Calculated properties

DFT-r2SCAN predicts that Li₁₃P₄N₁₀Cl₃ (Fm-3m, No. 225) has a shear elastic modulus of 41.2 GPa, a Young's modulus E of 104 GPa, a ν of 0.26, a mass density of 2.30 g/cm3, an inverse volume compressibility of 72.6 GPa and a universal anisotropy of 1.9.
DFT-r2SCAN gives LaMoO4F (C2/m) a shear elastic modulus of 16.5 GPa, a Young's modulus E of 45.5 GPa, a ν of 0.38, a mass density of 4.05 g/cm3, an inverse volume compressibility of 62.7 GPa and a universal anisotropy of 5.1.
DFT-r2SCAN gives LiZrIrSn intermetallic (F-43m, No. 216) a shear elastic modulus of 78.7 GPa, a Young's modulus E of 201 GPa, a ν of 0.28, a mass density of 10.1 g/cm3, an inverse volume compressibility of 150 GPa and a universal anisotropy of 0.57.
r²SCAN+rVV10 gives Y2S3 (Ia-3) a shear elastic modulus of 27.7 GPa, a Young's modulus E of 73.5 GPa, a ν of 0.32, a mass density of 3.59 g/cm3, an inverse volume compressibility of 69.9 GPa and a universal anisotropy of 0.03. Measurements on Y2S3 (δ, P21/m) find a density of 3.87 g/cm³.
DFT-r2SCAN gives WMoRhIr intermetallic (Pmmm, No. 47) a shear elastic modulus of 181 GPa, a Young's modulus E of 458 GPa, a ν of 0.27, a mass density of 16.3 g/cm3, an inverse volume compressibility of 325 GPa and a universal anisotropy of 0.80.
DFT-r2SCAN gives Mg₁₄ZnIn intermetallic (P4/mmm, No. 123) a shear elastic modulus of 19.8 GPa, a Young's modulus E of 51.3 GPa, a ν of 0.30, a mass density of 2.47 g/cm3, an inverse volume compressibility of 41.7 GPa and a universal anisotropy of 0.96.
DFT-r2SCAN predicts that Zr₉O₂N₄ (P-3c1, No. 165) has a shear elastic modulus of 119 GPa, a Young's modulus E of 299 GPa, a ν of 0.25, a mass density of 6.97 g/cm3, an inverse volume compressibility of 199 GPa and a universal anisotropy of 0.02.
DFT-r2SCAN predicts that K₂Al(SO₄)F₃ (Pbcn, No. 60) has a shear elastic modulus of 20.7 GPa, a Young's modulus E of 52.3 GPa, a ν of 0.27, a mass density of 2.77 g/cm3, an inverse volume compressibility of 36.6 GPa and a universal anisotropy of 0.57.
DFT-r2SCAN predicts that Ni₆Ge₂Sb (P-62m, No. 189) has a shear elastic modulus of 56.1 GPa, a Young's modulus E of 151 GPa, a ν of 0.35, a mass density of 9.08 g/cm3, an inverse volume compressibility of 160 GPa and a universal anisotropy of 0.53.
DFT-r2SCAN predicts that La₂Ru₂Ir₃B₄ (lanthanum ruthenium iridium boride) (Fmmm, No. 69) has a shear elastic modulus of 101 GPa, a Young's modulus E of 261 GPa, a ν of 0.29, a mass density of 11.5 g/cm3, an inverse volume compressibility of 205 GPa and a universal anisotropy of 0.15.
DFT-r2SCAN predicts that Ca₈ZnAl₂ intermetallic (C2/m, No. 12) has a shear elastic modulus of 16.9 GPa, a Young's modulus E of 41.6 GPa, a ν of 0.23, a mass density of 2.07 g/cm3, an inverse volume compressibility of 25.3 GPa and a universal anisotropy of 0.92.
DFT-r2SCAN predicts that Zr6GeP2 (P-62m) has a shear elastic modulus of 77.7 GPa, a Young's modulus E of 196 GPa, a ν of 0.26, a mass density of 6.54 g/cm3, an inverse volume compressibility of 138 GPa and a universal anisotropy of 0.05.